Formula & Symmetry & System & Method & Theoretical bandgap energy [eV] \\
\hline
MgNb2Rh3 (110) surface & P4/mmm & 8.3 Å thick layer & r²SCAN & 0.0 \\